First-principles data

According to optPBE-vdW, the Ti-Rh-Au compound Ti4RhAu3 [I4/mmm] has a density of states within about 0.2 eV of the Fermi energy of 1.210 states/eV per atom.
According to r2SCAN, gallium aluminum bismuth arsenide (Ga3AlBi3As) [Pm] has a formation enthalpy of -0.09 eV/atom.
According to OFR2, yttrium nickel silicide (YNi2Si2) [I4/mmm] (+2% (110) biaxial strain, out-of-plane dimension fixed) has a theoretical electronic band gap of 0.00 eV.
At the PET-OMat-S (machine-learned potential) level, Ba2MnTeO6 [Fm-3m] (remark: not the ground state) shows a lowest zone-centre optic mode frequency (negative when imaginary) of 97.57 cm-1.